Calculated properties

According to r2SCAN, BaZn2GaSi in I4mm has an electronic density of states at the Fermi level N(EF) of 0.31 per eV per atom.

At the r²SCAN+rVV10 level, Br5 F1 Rb2 Re1 in I4mm shows an effective mass of electrons in the (001) plane of 6.5 m_0.

At the r2SCAN level, Cu1 Ga2 Rh4 Sc1 in P4/mmm shows a Vzz(Sc) of -0.13 ×10²¹ V/m², a (Vxx − Vyy)/Vzz at the Sc site of 0.00, a magnitude of e²qQ/h at the Sc site of 0.668 MHz, a frequency of the uppermost Sc NQR line of 0.143 MHz, a Vzz(Rh) of -2.63 ×10²¹ V/m² and a (Vxx − Vyy)/Vzz at the Rh site of 0.18.

At the r2SCAN level, ZnB4O7 in Cmcm shows an energy offset between the first and second valence bands of 0.17 eV.

At the r²SCAN+rVV10 level, Fe2 Ga2 S5 in P6_3/mmc shows a S 3p-band center vs. EF (occupied states) of -4.67 eV.

According to r2SCAN, B1 Cs1 O8 P2 Zn1 in P-1 has an effective mass of electrons of 0.57 m_0.

According to r2SCAN, Eu1 Mg1 Zn1 in P-62m has a resistivity–mean free path product along the worst axis of 25.4 ×10⁻¹⁶ Ω m² and a current spin polarisation P of -31 %.

According to r2SCAN, Te1 Ti1 in Pnma has a Ti spin moment magnitude (with SOC) of 1.08 μ_B.

According to r2SCAN, Al20 La1 Ti2 in Fd-3m has a C_abs/V of a small sphere in water (400–700 nm) of 11 μm²/μm³ and a C_abs/V of a small sphere in water (700–1350 nm) of 2.1 μm²/μm³.

According to r2SCAN, EuIn2Sn in P4/mmm has a cell volume per atom of 26.3 Å³ per atom.

At the r2SCAN level, Hf3Re2Zn in P4/mmm shows an electronic density of states at the Fermi level N(EF) of 0.58 per eV per atom.

At the r2SCAN level, Ag3Sc3ZrS8 in R-3m shows a minimum zirconium–sulfur bond distance d_min of 2.58 Å, a minimum scandium–sulfur bond distance d_min of 2.59 Å and a minimum silver–sulfur bond distance d_min of 2.78 Å.

At the HSE06 level, Br8 Ce1 In1 Sn2 in P2/m shows a maximum absolute local magnetic moment on Ce (atomic-sphere integration) of 0.99 μ_B.

According to r2SCAN, Ca1 F4 Rb1 Tl1 in I4mm has an effective mass of electrons in the (001) plane of 0.50 m_0.

According to r2SCAN, Au7 Ba2 Mg12 in P-6 has a cell volume per atom of 22.3 Å³ per atom.

According to r2SCAN, Cu2 Ni4 Sc1 in I4/mmm has an electronic density of states at the Fermi level N(EF) of 0.60 per eV per atom.